When the (0001) surface of Fe$_3$Mn in P6$_3$/mmc (7.8-Å-thick slab) is calculated with SevenNet-0 (machine-learned potential), the E$_{surf}$ is 1.40 J m⁻².
We ran r2SCAN meta-GGA on the (11-20) surface of C$_4$HfNb$_2$Ta in R3m (7.9-Å-thick slab) and found that its E$_{surf}$ is 3.44 J m⁻².
When the (001) surface of CaGa$_2$Ni in Cmcm (17.2-Å-thick slab) is calculated with HSE06 hybrid DFT (remark: doubtful: it includes the strain energy of another functional's geometry), the E$_{surf}$ is 1.25 J m⁻².
We ran MS-PBEl on the (110) surface of MgZnTe2 in I-42d (20.0 Å film) (remark: doubtful: it includes the strain energy of another functional's geometry) and found that its E$_{surf}$ is 0.27 J m⁻².
When the (110) surface of CdPb$_2$SSe$_2$ in I4mm (11.9-Å-thick slab) is calculated with r2SCAN+SOC (remark: doubtful: it includes the strain energy of another functional's geometry), the E$_{surf}$ is 0.16 J m⁻².
When the (010) surface of ordered In$_{0.2}$Ga$_{0.8}$P$_{0.8}$As$_{0.2}$ in Cm (5.9-Å-thick slab) is calculated with PET-MAD-S 1.6 (machine-learned potential), the E$_{surf}$ is 0.83 J m⁻².
When the (101) surface of CoPtZr$_4$ in P4/mcc (8.3-Å-thick slab) is calculated with HSE03 (remark: doubtful: it includes the strain energy of another functional's geometry), the E$_{surf}$ is 1.80 J m⁻².
When the (100) surface of IrO$_3$Sr$_2$ in Immm (5.5-Å-thick slab) is calculated with r2SCAN+D3(BJ), the E$_{surf}$ is 1.64 J m⁻².
We ran EAM (force field) on the (110) surface of AlCuNiTi in F-43m (8.3-Å-thick slab) and found that its E$_{surf}$ is 1.38 J m⁻².
When the (001) surface of LiO$_3$Ru in P2$_1$/m (7.1-Å-thick slab) is calculated with DFT-LDA (remark: doubtful: it includes the strain energy of another functional's geometry), the E$_{surf}$ is 1.11 J m⁻².
When the (110) surface of Mn$_5$Nb$_4$V in P4/mmm (8.5-Å-thick slab) is calculated with r2SCAN+rVV10 (remark: doubtful: it includes the strain energy of another functional's geometry), the E$_{surf}$ is 2.49 J m⁻².
When the (110) surface of MgNi$_2$Zr in Fm-3m (8.7-Å-thick slab) is calculated with DFT (PBEsol), the E$_{surf}$ is 1.64 J m⁻².
We ran r2SCAN meta-GGA on the (010) surface of LaSb$_6$Y$_5$ in C2/m (6.5-Å-thick slab) and found that its E$_{surf}$ is 1.22 J m⁻².
We ran r2SCAN meta-GGA on the (110) surface of Co$_2$Ni$_4$Pd$_3$ in C2/m (10.2-Å-thick slab) and found that its E$_{surf}$ is 2.15 J m⁻².
When the (010) surface of Zr2Ti3Si4 in P21/c (13.5 Å film) is calculated with DFT-LDA (remark: doubtful: it includes the strain energy of another functional's geometry), the E$_{surf}$ is 2.78 J m⁻².
We ran EAM (force field) on the (11-20) surface of AgAlCu$_5$Pt in R3m (4.2-Å-thick slab) and found that its E$_{surf}$ is 1.52 J m⁻².